Computed values

RPBE//rev-vdW-DF2 run on CH₃CH₂I* → C₂H₅* + I* on Mo(110) precovered with 10.7 O/nm², 1.12 nm² cell (remark: the layer has a lower arrangement that the search missed; the barrier may be too high, as the path starts above the reactants' lowest state; the layer rearranges into a higher form than its reference, and a lower one may exist) finished: activation energy (Ea) relative to the adsorbed reactant state = 1.23 eV, reverse activation barrier from the separately adsorbed products = 2.13 eV, ΔΔE_TS (covered − clean, each vs. gas phase) = 1.21 eV